Simulation summary

Tl2BiAsCl8 (space group Immm) was studied in HSEsol (remark: doubtful: it includes the strain energy of another functional's geometry), where its TlBiCl4–TlAsCl4 mixing energy (Cmmm endmembers as reference) equals -0.493 meV/atom. Within DFT-r2SCAN, neutral V(Ba) in cubic perovskite lithium barium fluoride (40-atom cell) is found to have a net magnetic moment of the simulation cell (spin only) of 2 μ_B and a highest spin moment of any atom of 0.088 μ_B. HfCr2 (space group No. 194) was studied in DFT-PBEsol, where its density of states within about 0.4 eV of the Fermi energy equals 0.837 states/eV per atom. Within PW91, a (11-20)-oriented surface of CuPt-ordered In2PAs (space group No. 160) (8.5 Å film) is found to have an E_vac − E_VBM of 5.10 eV. Within DFT-HSE06, P(C) (site 2 of 6) in SnSi5C6 (space group No. 156) (1 in 24) (remark: doubtful) is found to have a net magnetic moment of the simulation cell (spin only) of 0.500 μ_B and a highest spin moment of any atom of 0.010 μ_B. O(N) (site 1 of 4) in Ge3N4 (germanium nitride) (space group No. 159) (1 in 16) was studied in SevenNet-l3i5 (machine-learned potential), where its substitution energy equals -1.19 eV. Hf3Zr2S9Se (space group No. 8) was studied in PBE0@PBE, where its calculated minimum direct band gap equals 2.575 eV. Within DFT-PBE, a (10-11)-oriented surface of B6P (boron subphosphide) (space group No. 166) (9.5 Å film) is found to have a CBM depth below vacuum of 5.53 eV. Li2TaNbO6 (space group No. 146) was studied in GW (G₀W₀@PBE), where its calculated energy band gap equals 5.04 eV. MoWReS6 (space group Cm) was studied in DFT (LDA) (remark: doubtful: it includes the strain energy of another functional's geometry), where its enthalpy of formation equals -0.86 eV atom⁻¹. Within DFT-PBEsol, a (100)-oriented surface of In2Ga3As5 (space group No. 119) (4.1 Å film) is found to have a nearest-neighbor distance averaged over all atoms of 2.447 Å, a film thickness (nucleus to nucleus) of 3.141 Å and a shortest interatomic distance of 2.393 Å. A (11-20)-oriented surface of 2H-indium arsenide (4.3 Å film) was studied in PBEsol+D3(BJ) (remark: doubtful: it includes the strain energy of another functional's geometry), where its γ_surf equals 0.65 J/m². Experiment gives InAs (F-43m) a surface energy of 0.43 J/m² (single crystal, (110) face, indentation). Within DFT-PBE, a (110)-oriented surface of cubic aluminum phosphide (15.5 Å film) is found to have an E_vac − E_VBM of 5.75 eV. Within DFT-PBEsol, a (001)-oriented surface of CoCu (space group No. 59) (5.0 Å film) is found to have a γ_surf of 2.14 J/m². Within DFT-r2SCAN, In(Zr) in HfZrS4 (space group No. 11) (1 in 4) (remark: doubtful: it includes the strain energy of another functional's geometry) is found to have a substitution energy of 4.93 eV. Within DFT-PBE, a (11-20)-oriented surface of LiZnSb (lithium zinc antimonide) (space group No. 186) (6.5 Å film) is found to have an E_vac − E_VBM of 4.35 eV.